DFT results

According to GGA-PBE, the (10-10) face of Mg<sub>5</sub>Ge (R32, #155) (6.3 Å thick film) has an average nearest-neighbor distance ⟨d<sub>NN</sub>⟩ of 2.814 Å, a film thickness measured between the outermost atomic centers of 5.351 Å and a shortest interatomic distance of 2.706 Å.
At the GGA-PBEsol level, As replacing Ge (9-fold site) in HfTiSiGe (Pm, #6) (12.5% As substitution) shows a DOS near E<sub>F</sub> (about ±0.4 eV) of 0.364 states/eV per atom.
According to GGA-PBEsol, a substitutional Si impurity in Ge (P-3m1, #164) (1-in-36 doping, with -2% equibiaxial strain parallel to (0001)) has a calculated E<sub>LUMO</sub> − E<sub>HOMO</sub> of 0.034 eV.
According to GGA-PBE, CrTiZrN<sub>3</sub> (Imm2, #44) has an average volume per atom of 10.3 Å³/atom.